YB3O6 in Ibam, O vacancy, site 16k at 0.15 0.4 0.15 / r2SCAN with HSE06 band edges / number of unpaired electrons (q = +2) 0.00 / number of unpaired electrons (q = 0) 0.00 / number of unpaired electrons (q = -1) 1 / number of unpaired electrons (q = -2) 0.00
cubic ZnO2(210) surface in Pa-3, terminated by half a plane of O, with half a plane of Zn, half a plane of O and O beneath / r²SCAN / E_surf 1.2 J/m^2
Sc2Cr4Al3C3 in C2/c, (110) surface, ending in Sc over Al and, on the other side, ending in CrC over Cr / r²SCAN / mean specific surface energy 2.33 J/m^2 / mean direction-averaged surface stress (tensile positive) 0.8 N/m
α-Ge, complex formed by substitutional gallium and substitutional phosphorus / HSE / pairing energy (Ga_Ge^- + P_Ge^+ ⇌ (Ga_Ge-P_Ge)^0, positive if bound) 0.57 eV
monoclinic Rb2LiVCl6(100) surface in C2/m, Rb-terminated, with Cl beneath / r2SCAN+U / outward relaxation of surface Rb atoms relative to the slab center -0.38 Å
Nb3In0.25Bi0.75 in Pm-3n, random-alloy phase / r²SCAN / cell volume per atom 19 Å³/atom
orthorhombic PuPd(001) surface in Pnma, PuPd-terminated, with PuPd beneath / r²SCAN / E_surf 1.0 J/m^2
cubic Zn4P6N12S(110) surface in I-43m, terminated by half a plane of P, with 2 N beneath, from the bulk band edges / r²SCAN / ionization potential (IP) 7.3 eV
hexagonal Y3IrCu2Al3(10-10) surface in P-62m, Y-terminated, with Cu beneath / r²SCAN / vacuum work function 3.0 eV
Ca3Al2N4 in C2/c, Li on Ca's site, site 4e at 0 0.1 0.25 / HSE / acceptor ionization energy (0/-) 0.33 eV / acceptor level (0/-) below E_c 3.42 eV
cubic HgCd3Te4 in P-43m, tellurium-on-cadmium antisite defect / r2SCAN+rVV10 with HSE06 band edges (remark: further charges may be stable) / ZPL position for electron capture by a center of charge +1 0.74 eV / d_FC (electron capture, initial charge state +1) 0.44 eV / average phonon energy ⟨ħω⟩ for electron trapping at a defect of charge +1 13 meV / Huang–Rhys factor S (lower bound, electron capture, q = +1) 34.2 / classical barrier for nonradiative electron capture in the +1 charge state 0.05 eV
rhombohedral Gd7O12 in R-3, neutral oxygen vacancy, 18f position, fractional coordinates 0.04, 0.22, 0.4, oxygen-rich environment / r²SCAN / energy of formation 0.2 eV
CdMgSe (11.4% Cd) in P63mc, random-alloy phase / HSE / calculated energy band gap 3.4 eV
NiAs-type PtSn(10-10) surface, Sn-terminated, with 2 Pt beneath / r²SCAN / outward relaxation of surface Sn atoms relative to the slab center -0.17 Å
hexagonal K6CoSe4(11-20) surface in P63mc, K-terminated, with KSe beneath, from the bulk band edges / HSE / ionization potential (IP) 3.3 eV
rhombohedral K2Zr(BO3)2 in R-3m, electron self-trapping / r²SCAN / self-trapping energy 0.34 eV / energy level below the conduction band minimum 1.29 eV / structural distortion energy ΔE_dist 0.95 eV